Computed values

Formula, Symmetry, System, Theory, Remark, Result
Ag4Al3, I4mm, "Pb substituting for Al (site 1 of 3), 1 in 15", DFT (r2SCAN), -, length of lattice vector a 2.884 angstrom; cell parameter along the c axis 28.77 angstrom; ⟨d⟩ from the doped site to its 12 NNs 3.052 angstrom; atomic volume change ΔΩ/Ω_0 2.774 %
Bi2AgPtO6, R3, "neutral H_i defect, 30-atom host supercell", HSEsol, "doubtful: the average over energy may be far from the value at the Fermi level itself, and can even change the other way", electronic DOS in a window of about ±0.4 eV centered on the Fermi energy 0.234 states/eV per atom
TiSr6O8, Fm-3m, "K_Sr defect, 1 out of 12", hybrid DFT (HSE06), doubtful: it includes the strain energy of another functional's geometry, substitution energy 4.98 eV
Y4ZnC2Bi, P-6m2, -, MACE-MPA-0 (machine-learned potential), -, K_0 70 GPa
ordered Mg0.25Cd0.25Hg0.5Te, P-42m, "Al_Cd defect, 1 out of 4", hybrid DFT (HSE06), doubtful: it includes the strain energy of another functional's geometry, substitution energy 0.62 eV
Ba2SrFeO6, I4/m, "(100) surface, 11.8 Å film", DFT (r2SCAN), -, electron affinity χ 3.68 eV
Cu2HfSc3(110) surface, P4/mmm, 4.5 Å thick film, HSEsol+SOC, -, WF 3.27 eV
CoHfSi, Pnma, -, DFT (r2SCAN), -, electronic DOS in a window of about ±0.4 eV centered on the Fermi energy 0.638 states/eV per atom
Hf8C5N3, R-3m, "neutral V_Hf defect (next to 3 C and 3 N), 32-atom host supercell", MS-B86bl, -, electronic DOS in a window of about ±0.4 eV centered on the Fermi energy 0.123 states/eV per atom
RuFrF6, R-3m, -, HISS, doubtful, hole effective mass (harmonic mean over directions) 4.077 mₑ
Mo2WNb(100) surface, Immm, 7.9 Å thick film, hybrid DFT (HSE06), -, WF 3.94 eV
Cd2Zn3O5, R-3m, "In substituting for Cd, 1 in 8", DFT (LDA), doubtful: it includes the strain energy of another functional's geometry, substitution energy -0.51 eV
NbTe5, Cmcm, "free-standing 2D crystal, layer number N = 1", r2SCAN+SOC, -, WF 4.17 eV
NiCoAs, F-43m, "Cu_Co defect, 1 out of 8", hybrid DFT (HSE06), doubtful, substitution energy -3.29 eV
Sn6TeS8, Cm, -, rev-vdW-DF2, -, electronic DOS in a window of about ±0.4 eV centered on the Fermi energy 0.386 states/eV per atom; alloy formation enthalpy from the R-3m parent compounds Sn2Te3 and Sn2S3 1.386 meV per atom
NiTaGe(001) surface, Pnma, 7.1 Å thick film, DFT (r2SCAN), -, electronic DOS in a window of about ±0.2 eV centered on the Fermi energy 0.822 states/eV per atom